DFT results

Within PBE with harmonic transition-state theory and trapping, H dissolved in Pd with a vacancy fraction of 1000 ppm at T = 100 °C is found to have a log10 of the permeability in mol/(m s Pa^½) of -7.947.
D in Ir with 220 ppm Ru at 530 °C was studied in PBE with harmonic transition-state theory and trapping, where its log10 of the permeability in mol/(m s Pa^½) equals -15.91.